DFT results

[ωB97M-V//r2SCAN+rVV10] non-crystalline SiO₂ with 4.1 surface OH groups per square nanometer, reaction O-H* + Hf(MeCp)2Me2 → O-Hf(MeCp)2Me* + CH4 (Hf(MeCp)2Me2 = dimethylbis(methylcyclopentadienyl)hafnium) at a full inhibitor layer of (dimethylamino)trimethylsilane (bound by SiMe3(NMe2) + H* → SiC3H9* + C2H7N; 2.8 per nm²), 1.45 nm² cell (remark: not checked against measurements; from a constrained structure, not a true saddle; one patch of a glass that a learned potential made; the slab has a lower form): transition-state energy (relative to the separated reactants) = 1.54 eV, activation barrier (from the adsorbed state) = 2.29 eV, shift of the transition-state energy by the inhibitor (inhibited less uninhibited surface, each at its best site) = 2.00 eV